{"formula": "nitrogen substituting for oxygen in amorphous InGaZnO4 generated with a cooling rate of 270 K/ps", "case": "charge +1, as N bonded to an O, with O bonded to Zn at 2.05 Å, In at 2.19 Å, and N bonded to Ga at 1.97 Å, In at 2.16 Å, In at 2.24 Å", "xc": "DFT-r2SCAN", "remark": "a learned potential made the glass", "O-N bond length [angstrom]": 1.491, "ω_max of the defect (harmonic, host fixed) [cm-1]": 821, "QTAIM charge of that O atom [e]": -0.85, "QTAIM charge of that N atom [e]": -0.89}